1. gas-phase dissociative electron attachment e⁻ + InCl(OEt) → In(OEt) + Cl⁻: B2GP-PLYP-D3(BJ)//ωB97X-D3(BJ) (remark: not checked against measurements) thermochemical reaction threshold ΔE(0 K) -1.57 eV
2. the gas-phase dissociative ionization e⁻ + SnCl3(OCH2CF3) → SnCl2(OCH2CF3) + Cl⁺ + 2 e⁻: PBE0-D3(BJ)//ωB97X-D3(BJ) (remark: not checked against measurements) thermochemical reaction threshold ΔE(0 K) 16.42 eV
3. electron-impact cracking of Cr(CO)4 gas to Cr(CO)3⁺ + CO + 2e⁻: B2GP-PLYP-D3(BJ)//ωB97X-D3(BJ) (remark: this method's mean absolute error is over its lab check's limit) thermochemical reaction threshold ΔE(0 K) 8.65 eV
4. gas-phase dissociative ionization e⁻ + Ge(NHMe)(NEtMe) → Ge(NHMe) + NEtMe⁺ (rearranged) + 2 e⁻: ωB97M-V//ωB97X-D3(BJ) (remark: not checked against measurements) thermochemical reaction threshold ΔE(0 K) 8.19 eV
5. electron-impact cracking of Ni(CO)3(N2) gas to Ni(CO)2(N2)⁺ + CO + 2e⁻: ωB97M-V//ωB97X-D3(BJ) (remark: not checked against measurements; far from the other functionals; the double hybrid and the other functionals disagree) thermochemical reaction threshold ΔE(0 K) 8.18 eV
6. gas-phase dissociative ionization e⁻ + SiH3(OPh) → SiH3⁺ + OPh + 2 e⁻: r2SCAN-D4//ωB97X-D3(BJ) (remark: not checked against measurements) thermochemical reaction threshold ΔE(0 K) 11.96 eV
7. Rh(CO)2⁻ formation by electron attachment to gas-phase RhF(CO)2 with loss of a neutral fluorine atom: ωB97M-V//ωB97X-D3(BJ) (remark: not checked against measurements) thermochemical reaction threshold ΔE(0 K) 2.57 eV
8. dissociative electron attachment to gas-phase Rh(NH2)3 producing Rh(NH2)2⁻ and NH2: B2GP-PLYP-D3(BJ)//ωB97X-D3(BJ) (remark: not checked against measurements; a ground state's spin is unsure) thermochemical reaction threshold ΔE(0 K) 1.81 eV